{"compound": "tetragonal ordered LiSn0.5Ge0.5S2", "space_group": "I-42m, tetragonal", "method": "DFT (PBEsol)", "hole mass (harmonic mean over directions) [m_e]": 1.166}
{"compound": "orthorhombic In2SiO5", "space_group": "Cmcm, orthorhombic", "method": "DFT (PBEsol)", "hole mass (harmonic mean over directions) [m_e]": 1.648}
{"compound": "Hg6SeSTe4", "space_group": "C2", "method": "r2SCAN meta-GGA", "hole mass (harmonic mean over directions) [m_e]": 0.715, "highest zone-centre vibration of the computed cell [cm⁻¹]": 316.0, "energy of mixing from Hg3SeTe2 and Hg3STe2 in the C2 structure [meV/atom]": 0.399}
{"compound": "tetragonal ordered In0.8Al0.2As", "space_group": "I-4m2, tetragonal", "method": "LAK", "hole mass (harmonic mean over directions) [m_e]": 0.147}
{"compound": "tetragonal Y4Se3OF4", "space_group": "I4mm, tetragonal", "method": "DFT (PBEsol)", "hole mass (harmonic mean over directions) [m_e]": 0.570, "highest zone-centre vibration of the computed cell [cm⁻¹]": 608.0}
{"compound": "rhombohedral ordered Mg0.2Hg0.2Zn0.6Se", "space_group": "R3m, rhombohedral", "method": "PBEsol+D3", "hole mass (harmonic mean over directions) [m_e]": 0.214}
{"compound": "monoclinic Tl3SeCl", "space_group": "C2/m, monoclinic", "method": "r2SCAN+rVV10", "hole mass (harmonic mean over directions) [m_e]": 0.418}
{"compound": "trigonal GaPSiS", "space_group": "P3m1, trigonal", "method": "r2SCAN+rVV10", "hole mass (harmonic mean over directions) [m_e]": 0.440}
{"compound": "trigonal ordered Ga0.625In0.375N", "space_group": "P3m1, trigonal", "method": "r2SCAN+rVV10", "hole mass (harmonic mean over directions) [m_e]": 0.439}
{"compound": "BaCdOS", "space_group": "P63mc", "method": "r2SCAN meta-GGA", "remark": "doubtful", "hole mass (harmonic mean over directions) [m_e]": 1.133}
{"compound": "Ga2AlP2As", "space_group": "I-4m2", "method": "TASK", "hole mass (harmonic mean over directions) [m_e]": 0.274}
{"compound": "MgZn3S3Te", "space_group": "Pmn21", "method": "r2SCAN+D4", "hole mass (harmonic mean over directions) [m_e]": 0.513}
{"compound": "monoclinic ordered Ga2Se0.5S2.5", "space_group": "Cm, monoclinic", "method": "rVV10", "hole mass (harmonic mean over directions) [m_e]": 0.829, "shear modulus (Hill average) [GPa]": 14.12, "Young's modulus (Hill average) [GPa]": 37.97, "highest zone-centre vibration of the computed cell [cm⁻¹]": 359.1, "energy of mixing from Ga2S3 and Ga2Se3 in the Cmc21 structure [meV/atom]": 7.851, "Poisson's ratio (Hill average)": 0.345}
{"compound": "rhombohedral Sr2LaBiO6 (strontium lanthanum bismuth oxide)", "space_group": "R-3, rhombohedral", "method": "HISS", "remark": "doubtful", "hole mass (harmonic mean over directions) [m_e]": 0.947}
{"compound": "rhombohedral AlYPAs", "space_group": "R3m, rhombohedral", "method": "MS1", "hole mass (harmonic mean over directions) [m_e]": 0.389}
{"compound": "Al3BN2P2", "space_group": "P-4m2", "method": "WC", "remark": "doubtful: the gap is so narrow that the bands may be inverted", "hole mass (harmonic mean over directions) [m_e]": 0.427}
{"compound": "tetragonal CsLiTe (cesium lithium telluride)", "space_group": "P4/nmm, tetragonal", "method": "r2SCAN meta-GGA", "hole mass (harmonic mean over directions) [m_e]": 0.801}
{"compound": "Bi2GeSb2Te7", "space_group": "P-3m1", "method": "rVV10", "remark": "doubtful: the gap is so narrow that the bands may be inverted", "hole mass (harmonic mean over directions) [m_e]": 0.078}
{"compound": "W2Se3Te", "space_group": "Imm2", "method": "rVV10", "remark": "doubtful", "hole mass (harmonic mean over directions) [m_e]": 0.625}
{"compound": "monoclinic Ag2BeI3Br", "space_group": "Cm, monoclinic", "method": "GFN1-xTB (tight binding)", "hole mass (harmonic mean over directions) [m_e]": 0.944, "shear modulus (Hill average) [GPa]": 6.54, "Young's modulus (Hill average) [GPa]": 17.58, "highest zone-centre vibration of the computed cell [cm⁻¹]": 530.9, "energy of mixing from BeAg2I4 and BeAg2Br4 in the I-42m structure [meV/atom]": -4.363, "Poisson's ratio (Hill average)": 0.344}
{"compound": "cubic Ca3SbCl3", "space_group": "Pm-3m, cubic", "method": "DFT (PBEsol)", "hole mass (harmonic mean over directions) [m_e]": 0.342, "shear modulus (Hill average) [GPa]": 22.60, "Young's modulus (Hill average) [GPa]": 55.84, "elastic constant C11 [GPa]": 84.48, "elastic constant C12 [GPa]": 10.49, "elastic constant C44 [GPa]": 16.07}
{"compound": "ZnPb3S2Se2", "space_group": "Pmm2", "method": "r2SCAN meta-GGA", "remark": "doubtful", "hole mass (harmonic mean over directions) [m_e]": 0.248}
{"compound": "monoclinic ZnCu2SiSTe3", "space_group": "Cm, monoclinic", "method": "HISS", "hole mass (harmonic mean over directions) [m_e]": 0.318, "shear modulus (Hill average) [GPa]": 30.65, "Young's modulus (Hill average) [GPa]": 78.80, "Poisson's ratio (Hill average)": 0.286, "longitudinal speed of sound in a polycrystal [km/s]": 4.332, "transverse speed of sound in a polycrystal [km/s]": 2.373}
{"compound": "rhombohedral CsInS2 (cesium indium sulfide)", "space_group": "R-3m, rhombohedral", "method": "WC", "remark": "doubtful", "hole mass (harmonic mean over directions) [m_e]": 0.685}